Calculated properties

[HSEsol] TiMo4S8Se2, Fe substituting for Mo (site 2 of 4) in a sheet, 1 in 8 (remark: doubtful: the run may have ended in a false, metastable or unconverged electronic or spin state): computed widest gap near the Fermi level = 0.538 eV, computed gap between filled and empty levels = 0.538 eV